Calculated properties

With M06-HF, we obtain for tetragonal Pb2Mg2SSe3 in #99 (1.5 GPa) a calculated smallest direct gap of 6.053 eV.
Calculations on tetragonal Zr5Ni4Al in #83 with DFT-r2SCAN yield a cell parameter a of 7.169 angstrom, a cell parameter along the c axis of 3.306 angstrom, a theoretical density of 7.016 g/cc, a mean nearest-neighbour distance of 2.653 angstrom, a shortest Ni nearest-neighbour distance of 2.581 angstrom and a distance from nickel to the furthest atom in its first coordination sphere of 2.869 angstrom.